Calculated properties

compound  space group  functional  result
C16H12BrNO  P-1  r²SCAN+rVV10  number of electrons in occupied 2p states per N atom 3.7; occupied N 2p band centre relative to the VBM -6.38 eV; number of electrons in occupied 4p states per Br atom 5.0; occupied Br 4p band centre relative to the VBM -2.84 eV
ScCu4Au  F-43m  r²SCAN  number of electrons in occupied 3d states per Sc atom 2.0; DOS-weighted average of E − E_F over occupied Sc 3d states -2.44 eV; number of electrons in occupied 3d states per Cu atom 9.8; DOS-weighted average of E − E_F over occupied Cu 3d states -3.08 eV; number of electrons in occupied 5d states per Au atom 9.7; DOS-weighted average of E − E_F over occupied Au 5d states -4.94 eV